We ran PET-OMat-S (machine-learned potential) on nickel at the hafnium position (NiHf) in cubic Hf3N4 in I-43d, cubic (1 in 12) and found that its energy of substitution is 6.9 eV.
We ran MS0 on niobium at the indium position (NbIn) in chalcopyrite AgInSe2 (1 in 8) (remark: doubtful: it includes the strain energy of another functional's geometry) and found that its energy of substitution is 0.7 eV.
We ran LDA on nickel at the silicon position (NiSi) in Y5Si3 in P63/mcm, hexagonal (1 in 12) and found that its density of electronic states g(E) within roughly 0.4 eV on either side of the Fermi level is 0.767 states/eV per atom.
When the (11-20) surface plane of CsPo in P63/mmc, hexagonal (6.2 Å film) is calculated with HSEsol (remark: doubtful: it includes the strain energy of another functional's geometry), the surface energy is 0.2 J/m2.